Computed values

- ordered Cu3Ga0.5Al0.5(111) slab (space group Fm-3m): r2SCAN (remark: on the Cu3Al side of (111), nearest to Cu) energy barrier for dissociating gaseous H2 on the surface (r²SCAN) 0.61 eV, r2SCAN transition-state energy for H2 dissociation 0.61 eV